First-principles data

| crystal | symmetry | case | method | remark | result |
|---|---|---|---|---|---|
| α-quartz SiO2 | - | P_{O} center, charge +1, spin 1, about C1 symmetry, nucleus: Si with 3 O at 1.59 Å and 1 P at 2.23 Å, 2.23 Å from the atom with the most spin | PBEsol on HSE06 geometries | the ground state is unsure | site spin magnetisation (Voronoi-cell integration) 0.053 electrons |
| 4H-SiC | - | O_{C}-As_{Si} pair, 4H polytype, charge +2, spin 1/2, on the hexagonal site of C and the quasi-cubic site of Si, about Cs symmetry, nucleus: Si with 4 C at 1.87 to 1.89 Å, 2.98 Å from the atom with the most spin | DD-PBE0 on HSE06 geometries | - | site spin magnetisation (Voronoi-cell integration) 0.023 electrons |
| monoclinic HfO2 | P2_1/c | Co_{Hf} center, charge +2, spin 3/2, about C1 symmetry, nucleus: Co with 6 O at 1.84 to 1.97 Å, part of the defect and with the most spin | DFT-HSE06 | a lower, rearranged state exists; the ground state is unsure | site spin magnetisation (Voronoi-cell integration) 1.090 electrons; s contribution to the site's PAW-sphere spin magnetisation 0.003 electrons; p-orbital spin population in the atom's PAW sphere 0.008 electrons; integrated d spin density inside the atomic PAW sphere 1.067 electrons |
| Si | - | Fe_{Si} center, charge -1, spin 5/2, about Td symmetry, nucleus: Si with 4 Si at 2.35 to 2.36 Å, 5.94 Å from the atom with the most spin, mean of 12 alike | DFT-HSE06 | - | site spin magnetisation (Voronoi-cell integration) 0.017 electrons; s contribution to the site's PAW-sphere spin magnetisation 0.002 electrons; p-orbital spin population in the atom's PAW sphere 0.006 electrons; integrated d spin density inside the atomic PAW sphere 0.001 electrons |